Simulation summary

With r2SCAN+rVV10, we obtain for Ba1 Cd1 Hg2 S4 (I222) a ρ of 6.16 g/cc and a cohesive energy of 3.12 eV per atom.
Calculations on SrLaGaO4 (I4mm) with HSE yield a net magnetic moment μ of 0.00 μ_B/atom.